LaIrCoO₆ (lanthanum iridium cobalt oxide) [P312, no. 149]; DFT-r2SCAN; density of states within about 0.2 eV of the Fermi level: 0.147 states/eV per atom; spin polarisation near the Fermi level: 0.11 %; largest spin moment on one atom: 1.140 μB
Sn₂MnTe₄ (tin manganese telluride) [C2/m, no. 12]; TM (remark: doubtful: it includes the strain energy of another functional's geometry); energy of formation: -0.22 eV/atom
Sc2SbTe [P4/mmm]; vdW-DF3-opt2 (remark: doubtful); density of states within about 0.4 eV of the Fermi level: 0.531 states/eV per atom
CuNiIrS4 [Imma], Rh substituting for Ir, 1 in 4; DFT-r2SCAN; lattice constant a: 6.816 Å; lattice constant b: 6.932 Å; lattice constant c: 9.656 Å; mean distance from the doped site to its 6 nearest neighbours: 2.353 Å; change in volume per atom: -0.186 %
scheelite-type strontium molybdate, Co_Mo center, 12.5% Co substitution; DFT-PBEsol; net spin moment of the cell: 1 μB; largest spin moment on one atom: 0.495 μB
Zr₂Ge (zirconium germanide), (100) surface slab, thickness ~10 Å, Ti replacing the outermost Zr atoms; HISS; computed band gap: 0.00 eV
ordered GaP₀.₁₂₅As₀.₈₇₅ [Fmm2, no. 42], Ge_As center (site 1 of 3), site fraction 1/21; DFT-HSE06; computed widest gap near the Fermi level: 1.376 eV; computed gap between filled and empty levels: 0.000 eV
ordered Sn₀.₃Ge₀.₁Si₀.₆ [Cm, no. 8], Va_Sn⁰ center (site 1 of 3), 30-site supercell; DFT-HSE06 (remark: doubtful: the moment doesn't fit the electron count, so bands are partly filled on this k-mesh); computed gap between filled and empty levels: 0.000 eV; net spin moment of the cell: 1.5 μB; largest spin moment on one atom: 0.217 μB
intermetallic Ba₂AgZn₃Sn₄ [P-4m2, no. 115], Va_Sn⁰ center (site 3 of 3), 30-site supercell; DFT-r2SCAN; mean outward shift of the defect site's first shell of neighbours: -0.315 Å; largest shift of a host atom: 0.747 Å
ReO3-type tungsten trioxide, Pt_W center, 11.1% Pt substitution; DFT-HSE06; computed widest gap near the Fermi level: 2.361 eV; computed gap between filled and empty levels: 0.000 eV; net spin moment of the cell: 2 μB; largest spin moment on one atom: 0.161 μB; vs experimental value: undoped WO3 (phase not stated): band gap 2.8 eV (orthorhombic)
Mo12PtGe3 [Pmmm], neutral Mo vacancy (site 3 of 5), 32-atom cell, from the pure elements; optB88-vdW (remark: doubtful: it includes the strain energy of another functional's geometry); defect formation energy: 2.12 eV
SnGe2SiS8 [P-4]; AM05 (remark: doubtful); hole mass (harmonic mean over directions): 0.640 m_e
W₃CoB₃ (tungsten cobalt boride) [Cmcm, no. 63], Va_B⁰ center (9-fold site), 42 atoms per supercell, pure elements as reference; DFT-HSE06 (remark: doubtful: it includes the strain energy of another functional's geometry); defect formation energy: 1.74 eV
ordered MoS₀.₅Se₀.₅Te [Cm, no. 8], two-dimensional structure, 2L; rVV10; computed band gap: 0.87 eV
Al₇P₂As₃Sb₂ [R3m, no. 160], Va_P⁰ center (site 2 of 2), 56 atoms per supercell, pure elements as reference; DFT-HSE06 (remark: doubtful: it includes the strain energy of another functional's geometry); defect formation energy: 4.12 eV
intermetallic Pd₄Au₃Al [I4/mmm, no. 139], Al_Au⁰ center (next to 4 Al and 8 Pd), 32 atoms per supercell, pure elements as reference; r²SCAN+SOC (remark: doubtful: it includes the strain energy of another functional's geometry); defect formation energy: -2.13 eV
SrGaTaO₅ (strontium gallium tantalum oxide) [C2/c, no. 15]; DFT-HSE06; lattice constant a: 6.959 Å; lattice constant b: 9.241 Å; lattice constant c: 7.507 Å; density: 6.323 g/cm³; mean distance to the nearest neighbour: 1.952 Å; β of the conventional cell: 114.5 °
intermetallic PtPd₁₄Bi [Amm2, no. 38]; vdW-DF-C09; density of states within about 0.4 eV of the Fermi level: 1.524 states/eV per atom
Mg2SnGeN4 [Pc], Cu substituting for Mg (site 1 of 2), 12.5% Cu; PBEsol+D3(BJ); net spin moment of the cell: 1 μB; largest spin moment on one atom: 0.445 μB
intermetallic LaCu₂GaSn [P4/nmm, no. 129], Cu_La⁰ center, 30 atoms per supercell, pure elements as reference; SOGGA11 (remark: doubtful: it includes the strain energy of another functional's geometry); defect formation energy: 3.49 eV
intermetallic Ta₆Nb(100) surface [C2/m, no. 12], 5.1 Å thick film; DFT-PBEsol; work function: 4.18 eV
AlB2-type yttrium diboride(10-11) surface [P6/mmm, no. 191], 20.5 Å thick film; DFT-HSE06; work function: 3.21 eV
Al₆P₃AsSb₂ [Pm, no. 6]; DFT-r2SCAN; lattice constant a: 5.731 Å; lattice constant b: 4.053 Å; lattice constant c: 12.18 Å
MgInBi [Pnma]; DFT-r2SCAN; volume: 28.5 Å³/atom
intermetallic BaSrMgPd(11-20) surface [R3m, no. 160], 11.4 Å thick film; DFT-r2SCAN; work function: 2.70 eV
MgZn6O7 [Cm]; DD-r²SCANH; computed widest gap near the Fermi level: 3.677 eV; computed gap between filled and empty levels: 3.677 eV
Ca₂Rh₆B (calcium rhodium boride) [Fm-3m, no. 225], (111) face, 4.7 Å thick film; DFT-r2SCAN; work function: 3.69 eV
Ti₅Si₂N₃ [Immm, no. 71]; WC (remark: doubtful: it includes the strain energy of another functional's geometry); energy of formation: -1.39 eV/atom
ordered Ga₁.₅Al₀.₅NAs(010) surface [Cm, no. 8], 7.1 Å thick film; r²SCAN+SOC (remark: doubtful: it includes the strain energy of another functional's geometry); surface energy: 0.09 J/m2
Zr2SSe3 [Pmn21], sheet, 1 layer; r²SCAN+D3(BJ); ionization energy: 6.07 eV
Zn₆S₅Te(100) surface [C2, no. 5], 17.4 Å thick film; DFT-HSE06; electron affinity: 3.41 eV
Ti₂Pt₃S₅Se₅ [P3m1, no. 156], Va_S⁰ center (site 3 of 5), 45-site supercell; r²SCAN+D3(BJ); mean outward shift of the defect site's first shell of neighbours: -0.040 Å; largest shift of a host atom: 0.122 Å